Calculated properties

Al₅AsTe₂Se₂ (Immm); r2SCAN (remark: doubtful: the cell and its end members may not have kept one structure); excess enthalpy over a mechanical mixture of Immm Al₅AsSe₄ and Immm Al₅AsTe₄: 13.30 meV/atom